Simulation summary

At the r²SCAN ΔSCF on r²SCAN+rVV10 geometries level, a surface Ru atom (bonded to 9 Ru, and to F of the adsorbate; 1.2 Å below the adsorbate-free surface's top heavy atom) beside intact adsorbed CF2 on Ru(0001), with a quarter layer of O in hcp hollows (2×2) (coverage 0.99 per nm²) (remark: its lab check passed, but had no case like this; at best metastable, as a reacted form is lower) shows a BE(Ru 3d5/2) relative to the Fermi edge with single-line experimental calibration of 279.56 eV, a ruthenium 3d5/2 core-electron binding energy shift (ΔCEBE) from the same level in the substrate of -0.43 eV, a Ru 3d5/2 CLS in the initial-state approximation, relative to the substrate peak of -0.36 eV and a final-state term of ΔE$_B$(Ru 3d5/2) relative to the substrate peak of -0.07 eV.